DFT results

Q: What does rev-vdW-DF2 give for AlH(acac) adsorbed on Al/Cu-terminated θ-CuAl2(101) (acac: acetylacetonate)?
A: The d_min(Al–Cu), adsorbate Al to surface Cu is 2.41 Å, the shortest bond between an Al atom of the adsorbate and an Al atom of the surface is 2.96 Å, the d_min(O–Al), adsorbate O to surface Al is 1.92 Å, the d_min(C–Al), adsorbate C to surface Al is 2.11 Å, the d_max(C-C) within the adsorbate is 1.52 Å and the longest Al-O bond length in the adsorbate is 1.86 Å.

Q: What does PW6B95-D3(BJ)//ωB97X-D3(BJ) give for the gas-phase formation of Nb(SiH₃)(CH₃)₂Cl₂ and SiH₃CH₃ from Nb(CH₃)₃Cl₂ and Si₂H₆ by silylation (remark: not checked against measurements)?
A: The activation enthalpy at 298 K relative to the separated reactants on the singlet surface is 99.2 kJ mol⁻¹.

Q: What does HSE06 on r²SCAN+rVV10 geometries give for an α-In2Se3-type monolayer of AlGaSe2Te (Se-Al-Te-Ga-Se from the bottom) (relaxed from a polar start, fourfold metal below and sixfold above) (remark: not checked against measurements; the polar form is unstable; another form is lower than the polar one)?
A: The OOP 2D polarization (positive when pointing up) is -11.94 pC/m and the out-of-plane electrostatic potential difference Δφ, vacuum above minus below is -1.348 V.

Task: estimate the PBEsol on HSE06 geometries result for W on Hf's site next to Y on Hf's site in HfZrO4 [Pc] (polar orthorhombic phase, Hf and Zr in alternate (001) planes, charge -1, spin 1, about C1 symmetry, nucleus: Zr with 7 O at 2.05 to 2.24 Å, 3.43 Å from the atom with the most spin).
Answer: ∫(ρ↑ − ρ↓) dV over the atom's Voronoi cell 0.012 electrons

Q: What does DFT-r2SCAN give for the recoil ejection of Cl from the surface of initially bare Ge(100), with buckled dimers (p(2×2)), then modified (added HCl: 4.7 per nm²) (kick along the outward normal to the Cl atom, which has 1 Cl-Ge bond to the surface and is outermost, 1.28 nm² cell at 0 K) (remark: Bader's method divides the host's own bonds unreliably)?
A: The mean Bader charge on the bonded Ge neighbors before the kick is 0.74 e.

Q: What does DFT-HSE06 give for V_O with added S near the a-HfO₂/a-InGaZnO₄ interface (0.8 Å into the a-InGaZnO₄ from interface 1) (remark: one site in one model; a metastable level; the glass itself may hold the carrier; the passivant doesn't stay bonded at the defect; includes a wider rearrangement of the stack; an unsure charge correction; this method missed its lab check)?
A: The trap energy E_T − E_V for the +6/+5 transition, with respect to the a-InGaZnO₄ valence band is 2.20 eV.

Q: What does DFT-HSE06 give for the Mg(Al)-Si(Al) complex in wurtzite aluminium nitride [P6₃mc] (charge +1, spin 1/2, about C1 symmetry, nucleus: Al with 4 N at 1.86 to 1.91 Å, 1.9 Å from the atom with the most spin) (remark: the sign means little, as η is near 1)?
A: The ²⁷Al nuclear quadrupole coupling constant (NQCC) is -4.61 MHz and the nuclear quadrupole coupling asymmetry η is 0.92.

Q: What does r²SCAN+rVV10 give for a single Y_ad on clean NiSi(010) (standard Pnma setting, b shorter than a and c) (remark: the thin slab distorts; the surface is metastable, as it has a lower form)?
A: The shortest interatomic distance to Si at the top of the lowest hopping barrier is 2.61 Å, the z_TS − z_top(clean) for the lowest-barrier hop is 1.75 Å, the Bader charge at the saddle point for the most favorable hop is 1.48 e and the absolute value of the Hirshfeld-projected spin moment on the adatom, easiest-hop TS is 0.00 Bohr magnetons.

Q: What does r²SCAN on r²SCAN+rVV10 geometries give for an m-HfO₂ (001) slab in vacuum (P21/c, 6 cation layers) (2×1 cell, bare, 2 Sm on Hf sites and 1 O vacancy per 53 Å² cell, dopants in the outermost cation layer) (remark: the same calculation in r2SCAN+rVV10 missed its lab check; includes a lasting rearrangement of the host; the doped film is only metastable with the dopants in the middle)?
A: The E_seg, energy with the dopants at the segregated site minus that with them at the film center is -1.313 eV per Sm.

Q: What does PBE0-D3(BJ)/SMD//B3LYP-D4 give for Si–N bond cleavage in Si(OH)₃-N(CH₃)SiH₃ (a cluster model of SiCN) by OH⁻ in aqueous solution (1 M etchant, 3 more waters treated explicitly, associative channel) (remark: this method missed its lab check)?
A: The ΔG of the product complex vs. separated reactants (25 °C) is -47.3 kJ mol⁻¹.

Task: estimate the DFT-PBEsol result for diffusion of the interstitial H along the Σ3 (111)[1-10] symmetric tilt grain boundary in fluorite NiSi2 (remark: not checked against measurements).
Answer: diffusion barrier along [11̄0] 0.83 eV, diffusion barrier along [112̄] 0.83 eV, lowest-direction migration energy relative to bulk 0.42 eV and migration barrier in the easiest direction minus the bulk's, plus the segregation energy -0.94 eV

Q: What does DD-RSH-CAM give for Nb(Y) in rhombohedral yttrium oxide fluoride [R3̄m] (remark: a further charge may be stable)?
A: The maximum stable charge state, q_max is 2 e.

Q: What does DFT-r2SCAN give for interstitial oxygen at the asymmetric 35.4° Σ27 grain boundary (1 4̄ 1)/(1̄1 4̄ 5) in face-centred cubic iridium (number 16 of 123 candidate sites, most stable first, ranked by a machine-learned force field, solute areal density 1.06 nm⁻²) (remark: not checked against measurements; the solute changed the boundary's structure)?
A: The segregation energy E_seg, referenced to the lowest-energy site in bulk Ir (negative means segregation is favorable) is -1.53 eV.

Task: estimate the DFT-r2SCAN result for the recoil ejection of HfBr3 from the surface of a-HfO₂ carrying 6.7 OH nm⁻², 6.7 nm⁻² of which were then replaced by Br (outward-normal kick to the whole HfBr₃ group incl. shared ligands, 2 Hf-O and 1 Br-Hf bonds to the surface, Hf 2.07 Å below the highest atom, 1.19 nm² cell, 0 K) (remark: a learned potential made the glass).
Answer: ⟨d(Hf-O)⟩ to the surface before the kick 2.06 Å, interatomic distance in the Br–Hf bond to the surface before momentum transfer 2.75 Å, mean Hf-Br bond length within the group before the kick 2.54 Å, initial net Bader charge of the group 0.60 e, pre-kick Bader charge of the kicked Hf 2.33 e and mean Bader charge on the bonded Hf neighbors before the kick 2.49 e

Task: estimate the optB88-vdW//rev-vdW-DF2 result for the reaction COH* → CO* + H* on Si-terminated ZrSi2(021) (axes c < a < b) (remark: the same calculation in rev-vdW-DF2 missed its lab check).
Answer: transition-state energy relative to the adsorbed reactant 0.49 eV

Q: What does DFT-r2SCAN give for an O atom (bonded to 3 Ga; 3.99 Å from the defect) at an O vacancy (charge 0; the missing O was bonded to 3 In and 1 Ga; nearest metals In at 1.7 Å, Ga at 2.1 Å, In at 2.3 Å, In at 2.4 Å and Ga at 3.0 Å) in amorphous In-Ga-O with In:Ga = 1:2 (remark: not checked against measurements; a learned potential made the glass; with the core hole its sign may differ)?
A: The initial-state oxygen 1s core-electron binding energy minus its mean value in the film without defects is 0.38 eV and the initial-state O 1s core-level binding energy shift relative to the same atom in the defect-free structure is -0.05 eV.

Q: What does HSE06 ΔSCF on r²SCAN+rVV10 geometries give for a surface N atom (bonded to Si, and to W of the adsorbate; accepting an H bond from N; level with the adsorbate-free surface's top heavy atom) beside the adsorbed product of the step N-WCl4* + N2H4 → N-WCl3(NHNH2)* + HCl (earlier: WCl5 binds at N-H and loses Cl as HCl) on β-Si3N4(0001) with 6.0 NH2 and 6.0 NH per nm² (coverage 0.67 per nm²) (remark: its lab check passed, but had no case like this; the product may have lower forms)?
A: The N 1s binding energy (referenced to the vacuum level of the adsorbate-free surface, calibrated to one measured line) is 400.54 eV and the XPS chemical shift of N 1s from the substrate component is 0.11 eV.

Task: estimate the DFT-r2SCAN result for cobalt metal [P6₃/mmc] (tensile loading in the [0001] direction, uniaxial stress state) (remark: past the first instability in PBEsol).
Answer: σ_true (tension, ε = 37.5%) 37.1 GPa

Task: estimate the DFT-r2SCAN result for interstitial C next to interstitial C in C [Fd-3m] (charge 0, C1 symmetry, atom: the defect's C with the longer distance to its nearest C, with 4 C as neighbours) (remark: the defect has a further local mode, which wasn't calculated).
Answer: on-site force constant along the stiffest axis (all other atoms fixed) 80.9 eV/Å², self-force constant along the middle principal axis with the rest of the lattice frozen 52.9 eV/Å² and smallest eigenvalue of the on-site force-constant matrix with all other atoms held fixed 26.2 eV/Å²

Q: What does DFT-HSE06 give for Ge on Ga's site next to interstitial F in wurtzite GaN [P63mc] (charge +1, spin 1/2, about C1 symmetry, nucleus: Ga with 4 N at 1.94 to 1.96 Å, 1.95 Å from the atom with the most spin) (remark: this charge is never the stable one; the isotropic part lacks core polarization)?
A: The A_iso(⁶⁹Ga) is -72.0 MHz and the anisotropic part (A∥ − a_iso)/2 of the ⁶⁹Ga hyperfine interaction is -1.82 MHz.

Task: estimate the rev-vdW-DF2 result for the band of the skeletal bend at N bonded to two C and Ru (mixed with the skeletal bend at Ru bonded to N and 9 Ru; one mode per cell) at the reacting site after the step SiH3(NiPr2) → SiH3* + NiPr2* on bare Ru(0001) (1.0 nm² cell) (remark: not checked against measurements; the product may have lower forms).
Answer: IR intensity per cell with the field normal to the surface 1.2 km/mol

Q: What does PBEsol at r²SCAN's lattice give for the S(As)-Vac(As) complex in CuAu-type In₀.₅Ga₀.₅As (In and Ga in alternate (001) planes (the real alloy is mostly random), charge 0, C1 symmetry, local vibrational mode: the only one) (remark: may lie within the host's longitudinal optical band)?
A: The harmonic vibrational frequency (64-site supercell, single k-point) is 267 cm-1.

Task: estimate the PW6B95-D3(BJ)//ωB97X-D3(BJ) result for the reactant complex of the gas-phase abstraction Ti(N(CH3)2)3Cp + CH3 → Ti(CH3NCH2)(N(CH3)2)2Cp + CH4 (S = 1/2) (remark: not checked against measurements).
Answer: enthalpy relative to the separated reactants at 298 K -10.5 kJ mol⁻¹

Q: What does DFT-HSE06 give for Vac(Si) in sinoite (disilicon dinitride oxide) (most stable configuration of each charge state) (remark: not checked against measurements)?
A: The lowest principal value of the force dipole tensor at defect charge q = 0 (positive when it dilates the crystal) is -28.0 eV, the second-largest principal component of the elastic dipole tensor for charge state 0 (positive if the defect expands the lattice) is -4.8 eV and the largest principal value of the elastic dipole tensor in charge state 0 (positive for lattice expansion) is 9.8 eV.